Simulation summary

According to HSE06//r2SCAN+rVV10, the reaction H(surface) + HBr(g) → Br(surface) + H2(g) on mixed H/Br-terminated Si(111), made from the one-H-per-top-Si-atom surface by replacing 7.8 H per nm² with Br (A = 1.15 nm² per surface cell) (remark: r2SCAN+rVV10 missed its lab check on metals) has an average reaction energy from zero to this coverage of -0.57 eV and a mean reaction energy between 5.2 nm⁻² and this coverage of -0.43 eV.
According to HSE06//r2SCAN+rVV10, the reaction O(surface) + 2 HF(g) → 2 F(surface) + H2O(g) on amorphous Al$_{2}$O$_{3}$ with 0.9 oxygen atoms per nm² of its clean surface exchanged for fluorine at 2 F per O (A = 1.11 nm² per surface cell) (remark: not checked against measurements; a rebuilt layer, which a real surface needn't reach; one patch of a glass that a learned potential made; the slab may be too thin) has an average reaction energy from zero to this coverage of -2.92 eV.
According to rev-vdW-DF2//r2SCAN+rVV10, the reaction Cl(g) → Cl(surface) on initially bare Cu(111), after adsorbing 4.6 Cl per nm² (0.66 nm² cell) (remark: r2SCAN+rVV10 missed its lab check) has an average reaction energy from zero to this coverage of -3.36 eV.
At the rev-vdW-DF2//r2SCAN+rVV10 level, the reaction OH(surface) + 1/2 Cl2(g) → Cl(surface) + 1/2 O2(g) + 1/2 H2(g) on β-Si3N4(0001) with 6.0 OH and 6.0 NH per nm², after replacing 6.0 OH per nm² by Cl (1.50 nm² cell) (remark: not checked against measurements; the starting surface has a lower form) shows an average reaction energy from zero to this coverage of 1.79 eV.
According to RPBE//r2SCAN+rVV10, the reaction 1/2 N2(g) → N(surface) on N-adsorbed Al(110) (θ = 6.7 N/nm², initially adsorbate-free surface) (A = 0.90 nm² per surface cell) (remark: r2SCAN+rVV10 missed its lab check; a rebuilt layer, which a real surface needn't reach) has an average reaction energy from zero to this coverage of -1.18 eV and a mean reaction energy between 4.4 nm⁻² and this coverage of -1.45 eV.
At the r2SCAN+rVV10 level, the reaction O(surface) + 1/2 S2(g) → S(surface) + 1/2 O2(g) on initially clean monoclinic HfO$_{2}$($\bar{1}$11) with 3.1 O atoms per nm² replaced by S (A = 1.31 nm² per surface cell) (remark: not checked against measurements) shows an average reaction energy from zero to this coverage of 1.51 eV.
At the rev-vdW-DF2//r2SCAN+rVV10 level, the reaction 1/2 H2(g) → H(surface) on H-adsorbed W(110) (θ = 10.6 H/nm², initially adsorbate-free surface) (A = 0.85 nm² per surface cell) (remark: r2SCAN+rVV10 missed its lab check) shows an average reaction energy from zero to this coverage of -0.73 eV and a mean reaction energy between 7.1 nm⁻² and this coverage of -0.73 eV.
According to rev-vdW-DF2//r2SCAN+rVV10, the reaction N(surface) + 1/2 O2(g) → O(surface) + 1/2 N2(g) on initially bare TiN(100) after substitution of 11.2 N/nm² by O (A = 0.71 nm² per surface cell) (remark: not checked against measurements; the slab may be too thin) has an average reaction energy from zero to this coverage of -1.74 eV.
According to HSE06//r2SCAN+rVV10, the reaction HF(g) → HF(surface, split or whole) on AlN(10$\bar{1}$0) (initially clean) + 9.7 HF(ads) per nm² (A = 0.93 nm² per surface cell) (remark: not checked against measurements; a rebuilt layer, which a real surface needn't reach) has an average reaction energy from zero to this coverage of -2.59 eV and a mean reaction energy between 6.5 nm⁻² and this coverage of -0.89 eV.
At the RPBE//r2SCAN+rVV10 level, the reaction 1/2 Cl2(g) → Cl(surface) on Ir(111), with a quarter layer of O in fcc hollows (2×2), after adsorbing 7.9 Cl per nm² (A = 1.02 nm² per surface cell) (remark: r2SCAN+rVV10 missed its lab check) shows an average reaction energy from zero to this coverage of -0.57 eV and a mean reaction energy between 3.9 nm⁻² and this coverage of -0.10 eV.
At the r2SCAN+rVV10 level, the reaction OH(surface) + HF(g) → F(surface) + H2O(g) on 4H-SiC(0001), with one OH on each top Si atom, after replacing 6.1 OH per nm² by F (0.98 nm² cell) (remark: this method missed its lab check on metals; on the hexagonally stacked one of this polytype's two terraces; the starting surface has a lower form) shows an average reaction energy from zero to this coverage of -0.24 eV and a mean reaction energy between 3.1 nm⁻² and this coverage of -0.24 eV.
At the HSE06//r2SCAN+rVV10 level, the reaction HCl(g) → HCl(surface, split or whole) on restructured a-SiO$_{2}$ with OH groups after adsorption of 4.1 HCl molecules per nm² (A = 1.45 nm² per surface cell) (remark: not checked against measurements; a rebuilt layer, which a real surface needn't reach; one patch of a glass that a learned potential made) shows an average reaction energy from zero to this coverage of -0.35 eV and a mean reaction energy between 2.8 nm⁻² and this coverage of -0.29 eV.
At the HSE06//r2SCAN+rVV10 level, the reaction OH(surface) + 1/2 F2(g) → F(surface) + 1/2 O2(g) + 1/2 H2(g) on Si0.5Ge0.5(100), with OH on each dimer's Si and H on its Ge, on alternate sides of the row, after replacing 3.3 OH per nm² by F (A = 1.23 nm² per surface cell) (remark: r2SCAN+rVV10 missed its lab check on metals; one random arrangement of the alloy) shows an average reaction energy from zero to this coverage of -0.70 eV.
According to RPBE//r2SCAN+rVV10, the reaction O(g) → O(surface) on bare RuAl(110) following oxygen adsorption, 23.9 × 10¹⁴ cm⁻² O added (A = 1.00 nm² per surface cell) (remark: r2SCAN+rVV10 missed its lab check; a rebuilt layer, which a real surface needn't reach; r2SCAN+rVV10's magnetism here may be an artefact) has an average reaction energy from zero to this coverage of -6.06 eV.
According to rev-vdW-DF2//r2SCAN+rVV10, the reaction 1/2 F2(g) → F(surface) on monolayer MoS$_{2}$ with 1.4 F per nm² adsorbed (A = 1.40 nm² per surface cell) (remark: not checked against measurements) has an average reaction energy from zero to this coverage of -0.88 eV.
At the RPBE//r2SCAN+rVV10 level, the reaction O(surface) + 2 HCl(g) → 2 Cl(surface) + H2O(g) on amorphous InGaZnO$_{4}$ with 6.0 oxygen atoms per nm² of its clean surface exchanged for chlorine at 2 Cl per O (A = 1.16 nm² per surface cell) (remark: not checked against measurements; a rebuilt layer, which a real surface needn't reach; one patch of a glass that a learned potential made) shows an average reaction energy from zero to this coverage of -1.51 eV and a mean reaction energy between 3.4 nm⁻² and this coverage of -1.28 eV.
At the (RPA+rSE)@PBEsol//r2SCAN+rVV10 level, the reaction H(surface) + HI(g) → I(surface) + H2(g) on mixed H/I-terminated Ge(111), made from the one-H-per-top-Ge-atom surface by replacing 7.2 H per nm² with I (A = 1.25 nm² per surface cell) (remark: r2SCAN+rVV10 missed its lab check on metals) shows an average reaction energy from zero to this coverage of -0.93 eV.
According to RPBE//r2SCAN+rVV10, the reaction O(surface) + H2S(g) → S(surface) + H2O(g) on S-substituted wurtzite ZnO(10$\bar{1}$0) (6.0 O per nm² replaced, starting from the bare surface) (A = 1.34 nm² per surface cell) (remark: not checked against measurements) has an average reaction energy from zero to this coverage of -0.84 eV and a mean reaction energy between 4.5 nm⁻² and this coverage of -0.56 eV.
At the RPBE//r2SCAN+rVV10 level, the reaction O(surface) + F2(g) → 2 F(surface) + 1/2 O2(g) on fluorinated (111) surface of MgO bearing 13.1 bridging F per nm², following replacement of 4.4 O per nm² by 2 F apiece (A = 0.92 nm² per surface cell) (remark: not checked against measurements; a rebuilt layer, which a real surface needn't reach) shows an average reaction energy from zero to this coverage of -4.69 eV.
According to RPBE//r2SCAN+rVV10, the reaction H(g) → H(surface) on bare InP(110) following hydrogen adsorption, 16.3 × 10¹⁴ cm⁻² H added (A = 1.47 nm² per surface cell) (remark: r2SCAN+rVV10 missed its lab check on metals; a rebuilt layer, which a real surface needn't reach) has an average reaction energy from zero to this coverage of -2.21 eV.
At the r2SCAN+rVV10 level, the reaction OH(surface) + 1/2 Br2(g) → Br(surface) + 1/2 O2(g) + 1/2 H2(g) on (010)-oriented β-Ga$_{2}$O$_{3}$ with a hydroxylated surface (5.8 terminal and 5.8 bridging OH/nm² before exchange) on which bromine has displaced 5.8 OH/nm² (A = 1.37 nm² per surface cell) (remark: not checked against measurements) shows an average reaction energy from zero to this coverage of 1.49 eV.